Calculated properties

According to LAK on r²SCAN geometries, a Ga atom (bonded to 4 O; 3.90 Å from the defect) at an O vacancy (charge +2; the missing O was bonded to 1 In and 2 Zn; nearest metals In at 2.2 Å, Zn at 2.4 Å, Zn at 2.5 Å, Ga at 2.7 Å and Ga at 2.8 Å) in amorphous form of InGaZnO$_{4}$ (remark: such values missed their lab check; a learned potential made the glass; the sign means little, as η is near 1) has a ⁷¹Ga quadrupole coupling constant (C_Q) of 10.3 MHz.
At the ωB97M-V//r²SCAN+rVV10 level, the reaction SiH4(g) → SiH3* + H* (dissociative adsorption; SiH3 goes to the Ga adatom and H to the Ga rest atom) at an adatom and the nearest rest atom (bare Ga and bare Ga) on clean Ga-adatom GaN(0001)-(2×2) surface (slab model with a 1.05 nm² lateral cell) (remark: not checked against measurements) shows a ΔE$_{ads}$ before reaction (negative if bound) of -0.58 eV.
At the PBE0-D3(BJ)//ωB97X-D3(BJ) level, the gas-phase silylation Ir(EtCp)(chd) + SiH4 → Ir(SiH3)(chd) + EtCpH (EtCpH: 1-ethylcyclopentadiene, chd: 1,3-cyclohexadiene) (remark: not checked against measurements; the saddle lies below the separated products; part of the path wasn't followed, so the barrier may be higher) shows an enthalpic barrier at 298 K from infinitely separated reactants along the singlet reaction path of 87.4 kJ mol⁻¹.
At the ωB97M-V//ωB97X-D3(BJ) level, the gas-phase dissociation Si(iPr)F2⁻ → SiF2⁻ + iPr (remark: not checked against measurements) shows a ΔE$_{diss}$(0 K) of 2.89 eV.